{"compound": "hydroxylated monoclinic HfO2(-111), with 2.3 terminal OH and 2.3 bridging OH per nm²", "system": "surface O atom (bonded to 3 Hf; 3.2 Å below the surface's top heavy atom; one of 3 alike)", "method": "r²SCAN+rVV10", "minimum bond distance r_min(O–Hf) [Å]": 1.99, "O-Hf bond length (max) [Å]": 2.16}